Calculated properties

| crystal | symmetry | system | method | remark | result |
|---|---|---|---|---|---|
| 4H-SiC | - | B dopant on a Si site, 4H polytype, hexagonal (h) Si site, charge -1, no free-carrier scattering, averaged over directions | HSE06 (partly with r²SCAN force constants) + T-matrix and Boltzmann transport | the same calculation in r2SCAN missed its lab check on dopants that give free carriers; the defect's scattering is probably a little low | defect density required to reduce the lattice thermal conductivity by 10% at 300 K 5.1e+19 cm⁻³; defect density required to reduce the lattice thermal conductivity by 50% at 300 K 9.4e+20 cm⁻³ |
| corundum (Al2O3) | - | O vacancy, charge +2, no free-carrier scattering, averaged over directions | r²SCAN + T-matrix and Boltzmann transport | this method missed its lab check on dopants that give free carriers; the defect's scattering is probably a little low; a lower structure may have been missed; this charge state may not be the stable one | defect density required to reduce the lattice thermal conductivity by 10% at 300 K 5e+19 cm⁻³; defect density required to reduce the lattice thermal conductivity by 50% at 300 K 7.4e+20 cm⁻³ |
| ZnInGaO4 | R3m, No. 160 | Al dopant on a Zn site, ordered model, charge +1, no free-carrier scattering, averaged over directions | HSE06 (partly with r²SCAN force constants) + T-matrix and Boltzmann transport | the same calculation in r2SCAN missed its lab check on dopants that give free carriers; the defect's scattering is probably a little low; the real, disordered material conducts heat much less well | defect density required to reduce the lattice thermal conductivity by 10% at 300 K 1.1e+20 cm⁻³ |
| cubic diamond (C) | - | substitutional Ga, charge -1, no free-carrier scattering | HSE06 (partly with r²SCAN force constants) + T-matrix and Boltzmann transport | the same calculation in r2SCAN missed its lab check on dopants that give free carriers | defect density required to reduce the lattice thermal conductivity by 10% at 300 K 1.3e+18 cm⁻³; defect density required to reduce the lattice thermal conductivity by 50% at 300 K 2.1e+19 cm⁻³ |
| rock-salt MgO | - | In dopant on a Mg site, charge +1, no free-carrier scattering | r²SCAN + T-matrix and Boltzmann transport | this method missed its lab check on dopants that give free carriers; the defect's scattering is probably a little low | defect density required to reduce the lattice thermal conductivity by 10% at 300 K 2.6e+19 cm⁻³; defect density required to reduce the lattice thermal conductivity by 50% at 300 K 4.4e+20 cm⁻³ |
| zinc-blende BP | F-43m, No. 216 | As dopant on a P site, neutral | HSE06 (partly with r²SCAN force constants) + T-matrix and Boltzmann transport | the same calculation in r2SCAN missed its lab check | defect density required to reduce the lattice thermal conductivity by 10% at 300 K 2.6e+18 cm⁻³; defect density required to reduce the lattice thermal conductivity by 50% at 300 K 5.5e+19 cm⁻³ |
| wurtzite AlN | - | Au dopant on an Al site, charge -2, no free-carrier scattering, averaged over directions | r²SCAN + T-matrix and Boltzmann transport | this method missed its lab check on dopants that give free carriers; the defect's scattering is probably a little low; may not be converged in the phonon mesh; rough, as an atom is too loosely held to be harmonic | defect density required to reduce the lattice thermal conductivity by 10% at 300 K 2.8e+18 cm⁻³; defect density required to reduce the lattice thermal conductivity by 50% at 300 K 4.9e+19 cm⁻³ |